Computed values

monolayer AlInSSe2 in the α-In2Se3 structure (bottom to top: Se-Al-S-In-Se), polar form with its fourfold metal at the bottom, uniform polarization reversal at fixed lattice, starting from fourfold metal below and sixfold above, s = path length over all atoms by r²SCAN+rVV10 (remark: not checked against measurements) -> energy relative to the starting structure at path length s = 2.34 Å 340.1 meV per 5-atom cell, energy relative to the starting structure at path length s = 2.63 Å 395.3 meV per 5-atom cell, energy relative to the starting structure at path length s = 3.03 Å 418.6 meV per 5-atom cell, energy relative to the starting structure at path length s = 3.44 Å 409.5 meV per 5-atom cell, energy relative to the starting structure at path length s = 3.82 Å 392.6 meV per 5-atom cell, energy relative to the starting structure at path length s = 4.16 Å 373.8 meV per 5-atom cell